Computed values

We ran HSE06 ΔSCF on r²SCAN+rVV10 geometries on a surface Zn atom (bonded to 3 O, and to 2 O of the adsorbate; level with the adsorbate-free surface's top heavy atom) beside reacted acetylacetone (enol) (split into C5H7O2 (on Zn) and H (on O)) on wurtzite (B4) ZnO with a bare (10-10) surface (coverage 0.75 per nm²) (remark: other products may be lower) and found that its EB(Zn 2p3/2) − EB(substrate Zn 2p3/2) is 0.38 eV.